{"formula": "6-cation-layer unsupported (112) slab of anatase TiO2 (space group I41/amd)", "case": "with 1 × (O replaced by 2 F) on each face per 29 Å² cell", "xc": "r2SCAN+rVV10", "remark": "the same calculation in HSE06 missed its lab check; the k-mesh can miss a band edge", "ionisation energy (from the bulk band edge, mean of both faces) [eV]": 8.78}
{"formula": "Mo(110) (clean surface)", "case": "C atom (bonded to 3 C and Ru; one of 2 alike) of intact adsorbed tricarbonyl(2,3-dimethylbutadiene)ruthenium, coverage 0.89 per nm²", "xc": "RPBE ΔSCF on r2SCAN+rVV10 geometries", "remark": "its lab check passed, but had no case like this; at best metastable, as a reacted form is lower; a charge-transfer final state, so the main line may lie higher", "core-level C 1s binding energy (from the Fermi level, calibrated to one measured line) [eV]": 284.92}
{"formula": "cubic Al3Sc intermetallic", "sg": "Pm-3m", "case": "vacancy-mediated Fe diffusion, on Al's site, paired with a vacancy of Al", "xc": "r2SCAN", "remark": "not checked against measurements", "solute-vacancy binding energy (positive if they attract) [eV]": -0.07}
{"formula": "interstitial molecular H2 in amorphous gallium zinc oxide (Ga:Zn = 1:2)", "case": "Fermi level at the conduction band minimum, against H2 gas", "xc": "r2SCAN", "remark": "a learned potential made the glass; not checked against measurements", "standard deviation over sites beside voids of the formation energy (charge 0, where H2 stays whole) [eV]": 0.08}
{"formula": "InGaZnO4 quenched into the amorphous state at 270 K ps⁻¹", "case": "O atom (bonded to 2 In, 1 Ga and 1 Zn; 2.46 Å from the defect) at an O vacancy holding one H (charge -1; as H on metal; the missing O was bonded to 2 In and 2 Zn; nearest metals Zn at 1.7 Å, Zn at 1.9 Å, In at 2.7 Å, In at 2.7 Å and Ga at 3.2 Å)", "xc": "LAK on r2SCAN geometries", "remark": "such values missed their lab check; a learned potential made the glass; metals trap two of the electrons, and in HSE06 such forms are almost never as stable as charge +1; includes a lasting rearrangement of the glass", "quadrupole coupling C_Q of ¹⁷O [MHz]": 2.48}
{"formula": "Si2H6 adsorbed on germanium (100)-(2×1) terminated with one Cl per dimer atom", "case": "coverage 0.78 per nm², intact", "xc": "r2SCAN+rVV10", "remark": "at best metastable, as a reacted form is lower in r2SCAN+rVV10", "vacuum level shift on adsorption [eV]": 0.04}
{"formula": "porous OSG low-k dielectric (SiCOH) with Si:CH3 = 3:2 (represented by Si27C18O45H54)", "case": "reaction Si-CH3 + HCl → Si-Cl + CH4 of one molecule with one Si-CH3 bond, at one 1.84 Å bond picked for a low transition state, with the attacked Si bonded to O at 1.61, O at 1.63, O at 1.63 and C at 1.84 Å, and the leaving C to 3 H and 1 Si at angles of 111°, 111° and 112° to the bond, in the product", "xc": "r2SCAN+rVV10", "remark": "the glass is a bond-switching model", "Bader charge of the attacked Si [e]": 3.20, "Bader charge of the molecule's Cl [e]": -0.77}
{"formula": "amorphous SiO2 with 4.1×10¹⁴ OH/cm²", "case": "reaction O-H* + MoCl5 → O-MoCl4* + HCl at a full inhibitor layer of (3-aminopropyl)triethoxysilane (bound by APTES + H* → SiC7H18NO2* + C2H6O; 1.4 per nm²), 1.45 nm² cell", "xc": "rev-vdW-DF2//r2SCAN+rVV10", "remark": "not checked against measurements; an unconfirmed saddle; one patch of a glass that a learned potential made; the slab has a lower form", "transition-state energy (relative to the separated reactants) [eV]": 0.30, "activation barrier (from the adsorbed state) [eV]": 0.92, "shift of the transition-state energy by the inhibitor (inhibited less uninhibited surface, each at its best site) [eV]": 0.61}
{"formula": "one Mg atom on free-standing pristine monolayer 1T-HfSe2", "xc": "HSE06+rVV10 on r2SCAN+rVV10 geometries", "remark": "not checked against measurements; may not be converged", "barrier to pass through the sheet from where it lands [eV]": 3.14}
{"formula": "gas-phase dissociative electron attachment e⁻ + PH2(tBu) → PH(tBu)⁻ + H", "xc": "CCSD(T)//ωB97X-D3(BJ)", "remark": "not checked against measurements", "thermochemical threshold energy at 0 K [eV]": 2.33}
{"formula": "Si-terminated IrSi(011) with adsorbed cyclo[C(CH2CH3)CH2CH2CH2CH] (axes b < a < c)", "xc": "rev-vdW-DF2", "zero-point energy change on adsorption [eV]": 0.02, "net Bader charge on the adsorbate [e]": -1.14, "work function change on adsorption (one adsorbate per 1.57 nm²) [eV]": -0.26, "highest harmonic wavenumber of the adsorbate [cm-1]": 3002}
{"formula": "a free-standing (-201) film of 6 cation layers cut from β (C2/m) Ga2O3", "case": "indexed on a 12.2 × 3.0 × 5.8 Å cell, 2×1 cell, with 2 × (O replaced by NH) on each face per 45 Å² cell", "xc": "one-shot HSE06 on r2SCAN+rVV10 orbitals and geometries", "remark": "not checked against measurements; sensitive to the arrangement of H; the k-mesh can miss a band edge", "ionisation energy (mean of both faces) [eV]": 7.25, "electron affinity (mean of both faces) [eV]": 3.38, "computed band gap (counting any surface states) [eV]": 3.88}
{"formula": "CoAl/AlN/CoAl stack in short circuit ((0001)-oriented wurtzite film, Co-terminated (001) electrodes)", "case": "8 cation planes thick, CsCl-type CoAl strained to fit the film, abrupt single-domain model", "xc": "r2SCAN+rVV10", "remark": "not checked against measurements", "out-of-plane zero-field polarization of the structure in the film's middle (counted from the layered hexagonal structure) [μC/cm²]": 133.5, "electric displacement field in the film's middle [μC/cm²]": 132.0, "out-of-plane strain in the film's middle (relative to the bulk at the same in-plane lattice) [%]": -0.1, "mean out-of-plane polar cation-anion offset in the bulk [Å]": 0.59}
{"formula": "free-standing (011)-oriented film of polar orthorhombic HfO2 (Pmn21, 5 cation layers thick)", "case": "indexed on a 3.4 × 5.1 × 3.8 Å cell, at +1.5% biaxial strain, bare", "xc": "r2SCAN+rVV10", "remark": "not checked against measurements; includes the effect of the field from its faces' net charge", "excess stress per face along the cell's 6.91 Å edge (positive if tensile) [N/m]": -0.55, "excess stress per face perpendicular to the cell's 6.91 Å edge (positive if tensile) [N/m]": -1.64, "magnitude of the shear excess stress per face along the cell's 6.91 Å edge [N/m]": 0.00}
{"formula": "bare Co(0001)", "case": "surface Co atom (bonded to 9 Co, and to Cl of the adsorbate; 0.1 Å above the adsorbate-free surface's top heavy atom; one of 4 alike) beside intact adsorbed HfCl4, coverage 1.19 per nm²", "xc": "r2SCAN+rVV10", "shortest bond length Co-Co [Å]": 2.42, "longest bond length Co-Co [Å]": 2.50, "bond length Co-Cl (to the adsorbate) [Å]": 2.57}
{"formula": "gas-phase dissociative ionization e⁻ + RhCp(CO)(SMe2) → Rh(CO)(SMe2) + Cp⁺ + 2 e⁻", "xc": "ωB97M-V//ωB97X-D3(BJ)", "remark": "not checked against measurements", "thermochemical threshold energy at 0 K [eV]": 11.56}
{"formula": "oxygen vacancy (V_O) in amorphous indium gallium zinc oxide with In:Ga:Zn = 2:1:3", "case": "mean over samples", "xc": "HISS", "remark": "a learned potential made the glass; not checked against measurements; some of its traps are shallow in r2SCAN, and may ionise in a larger cell", "transition level below conduction band (+2/0, between each charge's most stable site) [eV]": -0.21}
{"formula": "bare W(110)", "case": "bis(ethylcyclopentadienyl)ruthenium adsorbed on a full inhibitor layer of butanethiol (bound by BuSH → C4H9* + S* + ½ H2; 2.7 per nm²), less one molecule per cell,, 1.48 nm² cell, gas at 10 Pa", "xc": "transition-state theory on optB88-vdW//r2SCAN+rVV10", "remark": "not checked against measurements; with estimated vibrations", "log10 of the equilibrium fractional coverage by the intact molecule, ignoring reactions (250 °C)": 0.0}
{"formula": "cubic Dy2O3", "case": "Ta replacing Dy, on the 24d site with 6 O neighbours at a mean 2.28 Å, with the pure elements as reservoirs", "xc": "r2SCAN with HSE06 band edges", "remark": "the guest's 4f shell is frozen; not checked against measurements", "formation energy with Fermi level in mid gap [eV]": 0.54, "most stable charge with Fermi level in mid gap [e]": 2}
{"formula": "(100)-oriented Cu2O carrying 5.6 OH/nm² in bridge sites (simulating copper's native oxide) relative to an amorphous SiO2 substrate carrying 4.1 OH/nm²", "case": "initial uptake of tricarbonyl(trimethylenemethane)ruthenium after the inhibitor butylphosphonic acid (100 Pa; a full layer wherever it stays), precursor at 10 Pa", "xc": "transition-state theory on r2SCAN+rVV10 (no better than guessing on published processes)", "remark": "this method missed its lab check on sticking probabilities; first steps on ideal surfaces, not a film's selectivity; one patch of a glass that a learned potential made; the reference surface relaxed to a lower form; the slab has a lower form; this approach missed its lab check on selectivity; uptake on SiO2 may be too high; uptake on oxidised Cu may be too low", "log10 of the uptake rate on oxidised Cu over that on SiO2 (150 °C)": -65.0, "log10 of the uptake rate on oxidised Cu over that on SiO2 (250 °C)": -52.4, "log10 of the uptake rate on oxidised Cu over that on SiO2 (350 °C)": -43.9}
{"formula": "single Bi atom on freestanding monolayer 1H-MoSe2 with a V_Mo defect", "xc": "HSE06+rVV10 on r2SCAN+rVV10 geometries", "remark": "not checked against measurements; assumes that the spin changes freely; leaving the opening costs more", "barrier to pass through the sheet from its deepest site [eV]": 2.59}
{"formula": "HfO2:Zr in the polar orthorhombic phase at 50% cation substitution, the dopants filling adjacent (100) cation planes in turn", "case": "stress-free, Hf16Zr16O64 cell, uniform polarization reversal with oxygen crossing the cation planes, through Pbcm", "xc": "r2SCAN+rVV10", "volume per cation site (at the transition state) [Å³]": 32.64, "computed band gap (at the transition state) [eV]": 4.61}
{"formula": "one Zn atom on a free-standing trigonal-prismatic (1H) WS2 monolayer missing two adjacent S atoms from its upper face", "xc": "RPBE on r2SCAN+rVV10 geometries", "remark": "the same calculation in r2SCAN+rVV10 missed its lab check", "binding energy (at its deepest site, against the free atom, positive if bound) [eV]": -0.40, "energy relative to the free atom (at the transition state for passing through) [eV]": 4.40, "energy relative to an adatom on the pristine sheet (at its deepest site) [eV]": 0.28, "energy relative to an adatom on the pristine sheet (at the transition state for passing through) [eV]": 4.27}
{"formula": "hexagonal SiC", "sg": "P63mc", "case": "struck Si lattice atom, 4H polytype, on one of the polytype's inequivalent sites, bonded to 4 C, 192-atom cell at 0 K, kicked along [0.71 0.07 -0.78 1], 22° from pointing at a bonded neighbour, on a line that passes 0.7 Å from the C atom 1.8 Å ahead, one trajectory after a recoil of 67.5 eV", "xc": "r2SCAN molecular dynamics", "time of the highest potential energy [fs]": 66.6, "distance of the struck atom from its site (at the highest potential energy) [Å]": 3.44, "closest C-C approach in the cell [Å]": 1.08, "closest C-Si approach in the cell [Å]": 1.18, "closest Si-Si approach in the cell [Å]": 1.63}